First-principles data

intermetallic MnFeNi(11-20) slab (P3m1, No. 156), 3.7 Å film; r2SCAN (remark: doubtful: it includes the strain energy of another functional's geometry); specific surface energy: 3.09 J m⁻²
hexagonal gadolinium trichloride(0001) slab, 6.1 Å film; PBEsol; specific surface energy: 0.44 J m⁻²
HfZrCrN3 (hafnium zirconium chromium nitride) (I4mm, No. 107), (110) surface plane, 9.0 Å film; PBE; specific surface energy: 1.17 J m⁻²
intermetallic ZrTi2(10-10) slab (P6/mmm, No. 191), 8.1 Å film; PBE (remark: doubtful: it includes the strain energy of another functional's geometry); specific surface energy: 2.04 J m⁻²
Al4PAs2Sb (R3m), (11-20) surface, 4.1 Å film; PBE; specific surface energy: 0.50 J m⁻²
NiCu2 (C2/m), (110) surface, 9.9 Å film; PBEsol (remark: doubtful: it includes the strain energy of another functional's geometry); specific surface energy: 2.17 J m⁻²
FeCoNi (I4mm), (100) surface, 6.1 Å film; revPBE (remark: doubtful: it includes the strain energy of another functional's geometry); specific surface energy: 2.54 J m⁻²
YScInN3 (yttrium scandium indium nitride) (Imm2, No. 44), (010) surface plane, 4.7 Å film; PBE; specific surface energy: 0.83 J m⁻²
LaNi2As2 (lanthanum nickel arsenide) (P4/nmm, No. 129), (100) surface plane, 6.3 Å film; PBEsol; specific surface energy: 1.17 J m⁻²
Ti2Mo2CN(100) slab (I-4m2, No. 119), 8.4 Å film; PET-OMat-S (machine-learned potential); specific surface energy: 1.81 J m⁻²
silver subfluoride (Ag2F) (P-3m1, No. 164), (11-20) surface plane, 4.6 Å film; MACE-MPA-0 (machine-learned potential); specific surface energy: 0.64 J m⁻²
GeSiO4(010) slab (P21/c, No. 14), 10.9 Å film; PBE; specific surface energy: 0.82 J m⁻²
Ni3IrGe2Si2(100) slab (I4mm, No. 107), 6.9 Å film; CHGNet 0.3.0 (machine-learned potential); specific surface energy: 0.48 J m⁻²
Mg3Zn2O5 (magnesium zinc oxide) (C2/m, No. 12), (100) surface plane, 8.6 Å film; PBEsol; specific surface energy: 2.67 J m⁻²
intermetallic Co3Al8(100) slab (C2/m, No. 12), 12.1 Å film; LDA; specific surface energy: 1.11 J m⁻²
intermetallic LaCu2(11-20) slab (P6/mmm, No. 191), 6.4 Å film; SevenNet-0 (machine-learned potential); specific surface energy: 0.95 J m⁻²
TaVP2 (tantalum vanadium phosphide) (Imm2, No. 44), (010) surface plane, 9.9 Å film; r2SCAN (remark: doubtful: it includes the strain energy of another functional's geometry); specific surface energy: 2.79 J m⁻²
Mg2Zn3S5 (magnesium zinc sulfide) (R3m, No. 160), (11-20) surface plane, 5.8 Å film; r2SCAN (remark: doubtful: it includes the strain energy of another functional's geometry); specific surface energy: 0.60 J m⁻²
corundum-type dititanium trioxide(0001) slab, 9.3 Å film; PBE (remark: doubtful: it includes the strain energy of another functional's geometry); specific surface energy: 1.59 J m⁻²
iron diantimonide(001) slab (Pnnm, No. 58), 4.7 Å film; r2SCAN (remark: doubtful: it includes the strain energy of another functional's geometry); specific surface energy: 1.04 J m⁻²
TiCrO4 (titanium chromium oxide) (Pmn21, No. 31), (100) surface plane, 8.7 Å film; WC (remark: doubtful: it includes the strain energy of another functional's geometry); specific surface energy: 1.21 J m⁻²
orthorhombic TiNiSi (Pnma), (001) surface, 10.5 Å film; LDA (remark: doubtful: it includes the strain energy of another functional's geometry); specific surface energy: 3.22 J m⁻²
galena (lead sulphide), (110) surface plane, 4.3 Å film; LDA (VWN) (remark: doubtful: it includes the strain energy of another functional's geometry); specific surface energy: 0.34 J m⁻²
LiMnAs (P4/nmm), (100) surface, 3.8 Å film; PBEsol (remark: not the ground state); specific surface energy: 0.90 J m⁻²
nickel monoaluminide(110) slab (P213, No. 198), 9.8 Å film; PET-OMat-S (machine-learned potential); specific surface energy: 2.09 J m⁻²
intermetallic TiMg(110) slab (Pm-3m, No. 221), 9.4 Å film; PBEsol; specific surface energy: 1.09 J m⁻²
alpha-CdSO4 (Pmn21), (100) surface, 6.5 Å film; PET-OMAD-S (machine-learned potential); specific surface energy: 0.38 J m⁻²
GdFeO3-type monostrontium ruthenate(001) slab, 11.2 Å film; MACE-MPA-0 (machine-learned potential); specific surface energy: 1.14 J m⁻²
wurtzite magnesium monoxide(10-10) slab (P63mc, No. 186), 8.6 Å film; PET-OMAD-S (machine-learned potential); specific surface energy: 1.40 J m⁻²; vs experiment: MgO (Fm-3m): mean surface energy 1 J/m² (298 K, in vacuum)
Sr2HfSnO6 (strontium hafnium tin oxide) (I4/m, No. 87), (100) surface plane, 5.7 Å film; PBE (remark: doubtful: it includes the strain energy of another functional's geometry); specific surface energy: 1.02 J m⁻²
zinc germanium dinitride(11-20) slab (R3m, No. 160), 4.8 Å film; LDA+U (remark: doubtful: it includes the strain energy of another functional's geometry); specific surface energy: 1.77 J m⁻²
Cu3In2AlO6 (copper indium aluminum oxide) (C2/m, No. 12), (100) surface plane, 14.3 Å film; MACE-MPA-0+D3(BJ) (machine-learned potential); specific surface energy: 1.92 J m⁻²